1. polar orthorhombic (Pca21) ZrO2 with Nd on 6.25% of the cation sites and compensating vacancies on 1.56% of the O sites, (001) film at -2% biaxial strain, one quasi-random Zr30Nd2O63 cell: DFT-PBEsol (remark: not checked against measurements) average low-frequency dielectric constant at constant strain 26.0, static relative permittivity ε$_{r}$ along the film normal at constant strain 29.9, average high-frequency dielectric constant ε$_{∞}$ 5.47, ε$_{a}$ at fixed strain (static, long axis) 21.5, low-frequency dielectric constant along [010], clamped cell 26.5, static dielectric tensor component ε$_{33}$ at fixed strain, with 3 along the polar axis c 29.9